Calculated properties

Within SevenNet-0+D3(BJ) (machine-learned potential), C6H12Cl2HgN4S3 (space group P-1) is found to have a formation energy per atom of -0.3 eV atom⁻¹.
Within r2SCAN+D3(BJ), Al4Se3S (space group P3m1) is found to have a formation energy per atom of -0.9 eV atom⁻¹.
Within r2SCAN meta-GGA, CsCuF4 (space group P4/mmm) is found to have a formation energy per atom of -2.2 eV atom⁻¹.
Hg4ZnSeTe4 (space group I-4m2) was studied in PET-OMAD-S (machine-learned potential), where its formation energy per atom equals -0.2 eV atom⁻¹.